Simulation summary

| formula | case | theory | remark | onset of the O K-edge absorption (where the cross-section reaches 0.25 Mb) [eV] | centroid of the O K-edge absorption (over 528 to 548 eV) [eV] | peak energy of the O K-edge absorption (1st of 3 peaks) [eV] | peak energy of the O K-edge absorption (2nd of 3 peaks) [eV] | peak energy of the O K-edge absorption (3rd of 3 peaks) [eV] |
|---|---|---|---|---|---|---|---|---|
| non-crystalline InGaZnO₄ formed by cooling at 270 kelvin per picosecond | O atom (of a hydroxyl; neighbours Zn at 2.05 Å (which has 4 O), Ga at 2.06 Å (5 O), In at 2.59 Å (6 O); H at 0.976 Å; 0.98 Å from the defect) at interstitial H (charge +1; as a hydroxyl; nearest metals Ga at 2.4 Å, Zn at 2.5 Å, Zn at 2.6 Å, In at 2.9 Å and Zn at 2.9 Å), 1 eV broadening, energy scale calibrated to ZnO's measured peak | r²SCAN with half a core hole | such values missed their lab check; a learned potential made the glass; includes a lasting rearrangement of the glass | 533.74 | 539.76 | 535.4 | 538.1 | 542.3 |